Computed values

one Re atom on free-standing graphene with a single C vacancy whose 3 rim atoms are replaced by N | HSE06+rVV10 on r2SCAN+rVV10 geometries (remark: the same calculation in r2SCAN+rVV10 missed its lab check; a lower state that displaces an atom of the sheet isn't counted) | relative energy of the deepest site (zero: adatom on pristine sheet) -4.05 eV
one Re atom on free-standing monolayer h-BN with a six-atom hole (one ring) whose 6 rim atoms each carry one H | rev-vdW-DF2 on r2SCAN+rVV10 geometries (remark: the same calculation in r2SCAN+rVV10 missed its lab check; the path didn't fully converge) | energy difference between the penetration transition state and an adatom on the pristine sheet, positive if the transition state is higher 0.04 eV
one Re adatom on free-standing monolayer 1H-MoS2 with a 21.8° pentagon-heptagon tilt boundary containing S-S bonds | HSE06+rVV10 on r2SCAN+rVV10 geometries (remark: the same calculation in r2SCAN+rVV10 missed its lab check) | relative energy of the deepest site (zero: adatom on pristine sheet) -7.18 eV